DFT results

isolated neutral C–Cu atom pair, lowest potential curve found, separated-atom asymptote set to zero by scalar-relativistic Hartree-Fock (remark: not checked against measurements) → interaction potential at an internuclear distance of 0.125 Å 8462.8 eV, interaction potential at an internuclear distance of 0.15 Å 6128.6 eV, interaction potential at an internuclear distance of 0.2 Å 3473.9 eV, interaction potential at an internuclear distance of 0.25 Å 2136.2 eV, interaction potential at an internuclear distance of 0.3 Å 1408.1 eV, interaction potential at an internuclear distance of 0.35 Å 980.2 eV
an isolated pair of neutral Se and I atoms, lowest electronic state found, relative to the separate atoms by scalar-relativistic ωB97M-V (remark: not checked against measurements) → interaction potential at an internuclear distance of 0.3 Å 10598.8 eV, interaction potential at an internuclear distance of 0.35 Å 7214.3 eV, interaction potential at an internuclear distance of 0.4 Å 5045.5 eV, interaction potential at an internuclear distance of 0.45 Å 3555.7 eV, interaction potential at an internuclear distance of 0.5 Å 2588.8 eV, interaction potential at an internuclear distance of 0.6 Å 1479.3 eV
isolated neutral Rb–In atom pair, lowest potential curve found, separated-atom asymptote set to zero by scalar-relativistic PBE0 (remark: not checked against measurements) → interaction potential at an internuclear distance of 1.3 Å 66.48 eV, interaction potential at an internuclear distance of 1.4 Å 46.31 eV, interaction potential at an internuclear distance of 1.5 Å 32.53 eV, interaction potential at an internuclear distance of 1.6 Å 23.02 eV, interaction potential at an internuclear distance of 1.8 Å 11.74 eV, interaction potential at an internuclear distance of 2 Å 6.077 eV
isolated neutral K–In atom pair, lowest potential curve found, separated-atom asymptote set to zero by scalar-relativistic LDA (remark: not checked against measurements) → interaction potential at an internuclear distance of 0.25 Å 9662.9 eV, interaction potential at an internuclear distance of 0.3 Å 6433.8 eV, interaction potential at an internuclear distance of 0.35 Å 4339.2 eV, interaction potential at an internuclear distance of 0.4 Å 3043.5 eV, interaction potential at an internuclear distance of 0.45 Å 2206.7 eV, interaction potential at an internuclear distance of 0.5 Å 1644.7 eV
an isolated pair of neutral S and Co atoms, lowest electronic state found, relative to the separate atoms by scalar-relativistic Hartree-Fock (remark: not checked against measurements) → interaction potential at an internuclear distance of 0.2 Å 8247.1 eV, interaction potential at an internuclear distance of 0.25 Å 5191.9 eV, interaction potential at an internuclear distance of 0.3 Å 3393.0 eV, interaction potential at an internuclear distance of 0.35 Å 2298.3 eV, interaction potential at an internuclear distance of 0.4 Å 1597.4 eV, interaction potential at an internuclear distance of 0.45 Å 1140.8 eV
isolated neutral Ca–Tl atom pair, lowest potential curve found, separated-atom asymptote set to zero by scalar-relativistic CCSD(T) (remark: not checked against measurements) → interaction potential at an internuclear distance of 0.9 Å 281.5 eV
isolated neutral Fe–Pb atom pair, lowest potential curve found, separated-atom asymptote set to zero by scalar-relativistic LDA (remark: not checked against measurements) → interaction potential at an internuclear distance of 0.8 Å 469.3 eV, interaction potential at an internuclear distance of 0.9 Å 290.1 eV
isolated neutral Na–Xe atom pair, lowest potential curve found, separated-atom asymptote set to zero by scalar-relativistic MP2 (remark: not checked against measurements) → interaction potential at an internuclear distance of 0.6 Å 677.4 eV, interaction potential at an internuclear distance of 0.7 Å 424.1 eV, interaction potential at an internuclear distance of 0.8 Å 264.3 eV, interaction potential at an internuclear distance of 0.9 Å 166.2 eV, interaction potential at an internuclear distance of 1 Å 107.9 eV, interaction potential at an internuclear distance of 1.1 Å 72.83 eV
isolated neutral Si–Zn atom pair, lowest potential curve found, separated-atom asymptote set to zero by scalar-relativistic ωB97M-V (remark: not checked against measurements) → interaction potential at an internuclear distance of 1.1 Å 40.28 eV, interaction potential at an internuclear distance of 1.2 Å 26.79 eV, interaction potential at an internuclear distance of 1.3 Å 17.91 eV, interaction potential at an internuclear distance of 1.4 Å 11.86 eV, interaction potential at an internuclear distance of 1.5 Å 7.670 eV, interaction potential at an internuclear distance of 1.6 Å 4.764 eV
isolated neutral As–Hg atom pair, lowest potential curve found, separated-atom asymptote set to zero by scalar-relativistic ωB97M-V (remark: not checked against measurements) → interaction potential at an internuclear distance of 0.35 Å 9080.6 eV, interaction potential at an internuclear distance of 0.4 Å 6254.4 eV, interaction potential at an internuclear distance of 0.45 Å 4420.4 eV, interaction potential at an internuclear distance of 0.5 Å 3155.0 eV, interaction potential at an internuclear distance of 0.6 Å 1664.9 eV, interaction potential at an internuclear distance of 0.7 Å 948.5 eV
isolated neutral Zn–Zr atom pair, lowest potential curve found, separated-atom asymptote set to zero by scalar-relativistic ωB97M-V (remark: not checked against measurements) → interaction potential at an internuclear distance of 2.2 Å 1.020 eV, interaction potential at an internuclear distance of 2.4 Å 0.306 eV, interaction potential at an internuclear distance of 2.6 Å 0.031 eV
isolated neutral Mn–Sr atom pair, lowest potential curve found, separated-atom asymptote set to zero by scalar-relativistic CCSD(T) (remark: not checked against measurements) → interaction potential at an internuclear distance of 1.4 Å 20.48 eV, interaction potential at an internuclear distance of 2.8 Å 1.093 eV, interaction potential at an internuclear distance of 3 Å 0.578 eV
an isolated pair of neutral Sn and Xe atoms, lowest electronic state found, relative to the separate atoms by scalar-relativistic Hartree-Fock (remark: not checked against measurements) → interaction potential at an internuclear distance of 2.4 Å 2.694 eV, interaction potential at an internuclear distance of 2.6 Å 1.430 eV, interaction potential at an internuclear distance of 2.8 Å 0.761 eV, interaction potential at an internuclear distance of 3 Å 0.405 eV, interaction potential at an internuclear distance of 3.25 Å 0.182 eV
isolated neutral As–Sn atom pair, lowest potential curve found, separated-atom asymptote set to zero by scalar-relativistic ωB97M-V (remark: not checked against measurements) → interaction potential at an internuclear distance of 1.3 Å 47.54 eV, interaction potential at an internuclear distance of 1.4 Å 30.52 eV, interaction potential at an internuclear distance of 1.5 Å 19.18 eV, interaction potential at an internuclear distance of 1.6 Å 11.53 eV, interaction potential at an internuclear distance of 1.8 Å 2.902 eV, interaction potential at an internuclear distance of 2 Å -0.755 eV
isolated neutral Al–Ti atom pair, lowest potential curve found, separated-atom asymptote set to zero by scalar-relativistic CCSD(T) (remark: not checked against measurements) → interaction potential at an internuclear distance of 0.45 Å 868.2 eV, interaction potential at an internuclear distance of 0.5 Å 640.0 eV, interaction potential at an internuclear distance of 0.6 Å 376.6 eV, interaction potential at an internuclear distance of 0.7 Å 242.7 eV, interaction potential at an internuclear distance of 0.9 Å 109.8 eV, interaction potential at an internuclear distance of 1 Å 71.42 eV
isolated neutral Cr–Pb atom pair, lowest potential curve found, separated-atom asymptote set to zero by scalar-relativistic CCSD(T) (remark: not checked against measurements; lacks spin-orbit coupling, which matters here) → interaction potential at an internuclear distance of 1.6 Å 16.26 eV, interaction potential at an internuclear distance of 1.8 Å 6.394 eV, interaction potential at an internuclear distance of 2 Å 2.053 eV, interaction potential at an internuclear distance of 2.2 Å 0.118 eV, interaction potential at an internuclear distance of 2.4 Å -0.830 eV
isolated neutral Ne–Zr atom pair, lowest potential curve found, separated-atom asymptote set to zero by scalar-relativistic r2SCAN (remark: not checked against measurements; r2SCAN's free Zr atom has a configuration that isn't the lowest in CCSD(T)) → interaction potential at an internuclear distance of 2.4 Å 0.195 eV, interaction potential at an internuclear distance of 2.6 Å 0.086 eV, interaction potential at an internuclear distance of 2.8 Å 0.036 eV
an isolated pair of neutral Li atoms, lowest electronic state found, relative to the separate atoms by scalar-relativistic LDA (remark: not checked against measurements) → interaction potential at an internuclear distance of 0.05 Å 2026.7 eV, interaction potential at an internuclear distance of 0.07 Å 1319.5 eV, interaction potential at an internuclear distance of 0.1 Å 813.2 eV, interaction potential at an internuclear distance of 0.125 Å 591.3 eV, interaction potential at an internuclear distance of 0.15 Å 451.4 eV, interaction potential at an internuclear distance of 0.2 Å 289.9 eV
isolated neutral Ga–Ag atom pair, lowest potential curve found, separated-atom asymptote set to zero by scalar-relativistic ωB97M-V (remark: not checked against measurements) → interaction potential at an internuclear distance of 2.2 Å -1.311 eV
an isolated pair of neutral Fe and Tl atoms, lowest electronic state found, relative to the separate atoms by scalar-relativistic r2SCAN (remark: not checked against measurements; lacks spin-orbit coupling, which matters here) → interaction potential at an internuclear distance of 1.6 Å 13.83 eV, interaction potential at an internuclear distance of 1.8 Å 5.070 eV, interaction potential at an internuclear distance of 2 Å 1.039 eV, interaction potential at an internuclear distance of 2.2 Å -0.769 eV, interaction potential at an internuclear distance of 2.4 Å -1.475 eV
isolated neutral Ca–Mo atom pair, lowest potential curve found, separated-atom asymptote set to zero by scalar-relativistic LDA (remark: not checked against measurements) → interaction potential at an internuclear distance of 1.2 Å 47.29 eV, interaction potential at an internuclear distance of 1.3 Å 29.71 eV, interaction potential at an internuclear distance of 1.4 Å 18.06 eV, interaction potential at an internuclear distance of 1.5 Å 10.50 eV, interaction potential at an internuclear distance of 1.6 Å 5.737 eV, interaction potential at an internuclear distance of 1.8 Å 1.265 eV
isolated neutral Li–Br atom pair, lowest potential curve found, separated-atom asymptote set to zero by scalar-relativistic CCSD(T) (remark: not checked against measurements; less sure, as one determinant describes the pair poorly) → interaction potential at an internuclear distance of 0.125 Å 5119.2 eV, interaction potential at an internuclear distance of 0.15 Å 3708.6 eV
isolated neutral Cu–Ga atom pair, lowest potential curve found, separated-atom asymptote set to zero by scalar-relativistic PBE0 (remark: not checked against measurements) → interaction potential at an internuclear distance of 0.6 Å 770.3 eV, interaction potential at an internuclear distance of 0.7 Å 451.5 eV, interaction potential at an internuclear distance of 0.8 Å 268.2 eV, interaction potential at an internuclear distance of 0.9 Å 163.2 eV, interaction potential at an internuclear distance of 1 Å 98.18 eV, interaction potential at an internuclear distance of 1.1 Å 59.15 eV
isolated neutral S–Ge atom pair, lowest potential curve found, separated-atom asymptote set to zero by scalar-relativistic Hartree-Fock (remark: not checked against measurements) → interaction potential at an internuclear distance of 1.8 Å -2.425 eV